Computed values

Formula, Space group, Case, Method, Remark, Conduction-band effective mass [m_e]
Sn2GeSe6, C2/m, "sheet, 1 layer", r²SCAN+D3(BJ), -, 0.33
monoclinic Al₃GaInAs₅, Cm, -, DFT-PBE, -, 0.08
tetragonal Mg₂SiGeP₄, I-4, -, GLLB-SC, -, 0.62
monoclinic SnGeSeTe, P2₁/m, -, LDA (VWN), doubtful, 0.18
rhombohedral Ga₂AlInO₆, R3, -, DFT-PBE, -, 0.26
monoclinic MgSiO₃, C2/m, -, revPBE, -, 0.38
monoclinic Ta₂ScLaO₈, Cm, -, DFT-PBEsol, doubtful, 1.53
tetragonal InScYN₃, I4mm, -, r²SCAN+rVV10, doubtful, 0.33
orthorhombic LiNaS₃, Cmc2₁, -, DFT-PBEsol, doubtful, 0.41
trigonal MoSeTe, P-3m1, "2D sheet, 1 layer", GLLB-SC, -, 0.61
trigonal Zn₃Cd₂MgO₆, P31m, -, DFT-PBE, -, 0.14
rhombohedral GeSiO₃, R-3, "2D sheet, 2 layers", DFT (LDA), -, 1.05
cubic ordered AlSb₀.₂₅P₀.₇₅, P-43m, -, DFT (r2SCAN), -, 0.25
Pd₂Pt₂Se₄Te₃S, -, 2D sheet, DFT-PBE, doubtful, 0.89
Si3GeCSn, P1, -, DFT (r2SCAN), -, 0.23
CuAg3I4, P-43m, -, DFT-PBEsol, -, 0.15
monoclinic PtSn₂SSe₅, Cm, "2D sheet, 1 layer", PBE+D3(BJ), doubtful, 0.65
monoclinic Hg₂Mg₆Cd₂S₈TeSe, Pm, -, DFT-PBEsol, -, 0.16
monoclinic Hf₃S₅Se, Cm, -, GLLB-SC, doubtful, 0.61
alpha-HgI₂, -, "2D sheet, 2 layers", PBE+D3(BJ), -, 0.29
monoclinic ordered Ga₀.₇₅In₀.₂₅N, Cm, -, DFT (r2SCAN), -, 0.14
monoclinic GaAlIn₄P₃As₃, Cm, -, TPSS, -, 0.04
Sc2O3, Pbcn, -, DFT (r2SCAN), -, 1.42
monoclinic AlGa₃In₂Sb₂As₄, Cm, -, DFT (r2SCAN), doubtful: the gap is so narrow that the bands may be inverted, 0.04